Simulation summary

low quartz (silica), rhenium at the silicon position, charge -1, spin 2, about C2 symmetry, nucleus: O with 2 Si at 1.59 to 1.62 Å, 3.55 Å from the atom with the most spin, mean of 2 alike
functional: PBEsol on HSE06 geometries
remark: the ground state is unsure
Fermi contact hyperfine coupling a_iso of ¹⁷O: -1.26 MHz
¹⁷O axial hyperfine parameter b with A∥ = a + 2b: -0.24 MHz
electric quadrupole interaction constant eQV_zz/h of O-17: -5.47 MHz
spin density integrated over the atom's Voronoi cell: 0.008 electrons

amorphous InGaZnO4 (cooled at 270 K/ps), In atom (bonded to 5 O and 1 H; to 6 O without the defect; 2.08 Å from the defect) at an O vacancy holding two H (charge 0; as two H on metals; the missing O was bonded to 2 In and 2 Zn; nearest metals Zn at 1.8 Å, Zn at 2.0 Å, In at 2.2 Å, Ga at 3.4 Å and Ga at 3.5 Å)
functional: r²SCAN
remark: not checked against measurements; a learned potential made the glass; includes a lasting rearrangement of the glass; with the core hole its sign may differ
initial-state In 1s binding energy relative to the average for indium in the defect-free film: -0.37 eV
In 1s binding energy shift in the initial-state approximation, relative to the same atom without the defect: -0.12 eV

bare Ru(0001), reaction Hf(OtBu)4 → C16H35HfO4* + H* (by C-H scission; Hf(OtBu)4 = tetrakis(tert-butoxo)hafnium) at a full inhibitor layer of (dimethylamino)trimethylsilane (bound by SiMe3(NMe2) → SiC5H14N* + ½ H2; 1.9 per nm²), 1.57 nm² cell
functional: optB88-vdW//r2SCAN+rVV10
remark: not checked against measurements; an unconfirmed saddle; the inhibitors move aside, over an unknown barrier
transition-state energy relative to the separated reactants: 0.28 eV
activation energy from the adsorbed state: 1.07 eV
increase in TS energy caused by the inhibitor, relative to the uninhibited surface, each at its best site: 2.00 eV

adsorbed W cluster of size n = 3 on Si(110) whose top Si atoms each carry one H, lowest-energy motif found, surface reactions not excluded
functional: rev-vdW-DF2
remark: the same calculation in r2SCAN+rVV10 missed its lab check; it reacts with the surface, and a lower structure may well be missing
energy gain per atom on clustering of isolated adatoms (positive if clustering is favorable): 0.70 eV
formation energy per metal atom (reference: bulk metal): 2.66 eV
per-atom atomisation energy of the adsorbed cluster into gas-phase atoms, leaving the clean slab: 6.07 eV

a-HfO₂ (6.7 OH/nm²), F atom (bonded to H; accepting an H bond from O) of intact adsorbed HF, at a coverage of 0.84/nm²
functional: r2SCAN+rVV10
remark: one small patch, and a learned potential made the glass; partly dissociated, with a bond stretched by over 18%; at best metastable, as a reacted form is lower
d_F-H: 1.09 angstrom
d(H···A) of the H-bond accepted from O: 1.50 angstrom
height z (z = 0 at the top heavy atom of the adsorbate-free surface): 0.0 angstrom

unmodified molybdenum (110), ordered monolayer of the carboxylic acid C9H18O2 (R-COOH → RCOO* + ½ H2, R = octyl)
functional: optB88-vdW on rev-vdW-DF2 geometries
remark: not checked against measurements; a small difference, which magnifies errors; at one density or more, a carboxylate has bent over, and binds through its carbon too
reaction energy per additional molecule as coverage goes from 3.58 to 4.09 nm⁻² (negative if favourable): -2.8 eV
reaction energy per additional molecule as coverage goes from 4.09 to 4.77 nm⁻² (negative if favourable): -3.2 eV

a-Al₂O₃ (7.2 OH/nm²), reaction Mo(CO)6 → Mo(CO)5* + CO at a full inhibitor layer of methanesulfonic acid (bound by MeSO3H + OH* → CH3SO3* + H2O; 3.6 per nm²), less one molecule per cell,, slab cell with a surface area of 1.11 nm²
functional: r2SCAN+rVV10
remark: not checked against measurements; from a constrained structure, not a true saddle; one patch of a glass that a learned potential made; the slab has a lower form
transition-state energy relative to the separated reactants: 1.11 eV
activation energy from the adsorbed state: 1.86 eV

gaseous GeOCl⁺, singlet, cation of: chlorooxogermanium
functional: ωB97X-D3(BJ)
R_Ge–O: 1.589 angstrom
R_Ge–Cl: 2.006 angstrom
θ_Cl-Ge-O: 180 degrees

gas-phase reaction LaCl2Br → LaCl2 + Br
functional: ωB97M(2)//PBE0-D3(BJ)
remark: not checked against measurements
BDE at 298 K: 452.6 kJ/mol

3C-silicon carbide, boron–vacancy defect pair (B(C)–v(C)), in the lowest-energy configuration along its migration path
functional: GGA-PBEsol
remark: not checked against measurements
P_min (q = +1, EF at VBM), lowest principal value of the elastic dipole tensor Pij (P > 0 for expansion): 2.8 eV
middle principal elastic dipole moment at charge +1, Fermi level at VBM (sign convention: positive expands the crystal): 5.6 eV
highest principal component of the elastic dipole tensor, P_max (charge state +1, Fermi level at the valence band maximum, positive for expansion of the host): 7.4 eV

S in the Σ = 5 (310) symmetric tilt boundary of fcc Rh, tilt axis [001], with 1.09 solute atoms per square nanometre
functional: r²SCAN
remark: this method missed its lab check
most negative segregation energy among the sites, from the most stable site in bulk Rh (negative = attractive): -1.84 eV

bare monoclinic ZrO2(-111), surface Zr atom (bonded to 6 O, and to O of the adsorbate; 1.4 Å below the adsorbate-free surface's top heavy atom; one of 3 alike) beside intact adsorbed Mo(CO)6, coverage 0.75 per nm²
functional: HSE06 ΔSCF on r2SCAN+rVV10 geometries
remark: its lab check passed, but had no case like this; less sure, as electrons probably drifted into a level that the hole pulls down; less sure for a transition metal in a compound
Zr 3d5/2 binding energy shift relative to the substrate peak: 0.05 eV